| Compound | Space group | Functional | Result |
|---|---|---|---|
| OsC<sub>2</sub>O<sub>2</sub>I<sub>2</sub> | Cc, no. 9 | r²SCAN+rVV10 | formation energy -0.56 eV/atom |
| CaB<sub>2</sub>O<sub>4</sub>-I | - | DFT (r2SCAN) | computed band gap 5.98 eV |
| Pt<sub>9</sub>Pd<sub>4</sub>Hf<sub>2</sub> | P6<sub>3</sub>/mcm, no. 193 | DFT (r2SCAN) | density 17.99 g/cm³; energy above competing phases 47 meV/atom; cohesive energy 5.94 eV/atom; states at Fermi level 0.55 per eV per atom |
| Cu2ZnHfTe4 | I-4 | DFT (r2SCAN) | electronic permittivity by r2SCAN 10.18 |
| V<sub>4</sub>Ti<sub>3</sub>RhS<sub>14</sub> | P3, no. 143 | DFT (r2SCAN) | magnetic moment 0.32 μB/atom |
| CaCs<sub>2</sub>GeTe<sub>2</sub>Se<sub>2</sub> | Fmm2, no. 42 | HSE06+D3 | computed least direct gap 2.06 eV; computed band gap with spin-orbit coupling 1.87 eV; density 4.79 g/cm³; energy above competing phases 90 meV/atom |
| NbS | I4<sub>1</sub>md, no. 109 | r²SCAN+rVV10 | shear modulus 105 GPa; Young's modulus 268 GPa |
| (001) Nb<sub>11</sub>MnAs<sub>2</sub>Te<sub>14</sub> surface | Pm, no. 6 | DFT (r2SCAN) | surface energy 0.34 J/m2 |